HSE06 run on magnesium aluminium oxide spinel [Fd-3m], B at the O position (BO) finished: emission width at 300 K (hole capture at charge +2) = 0.95 eV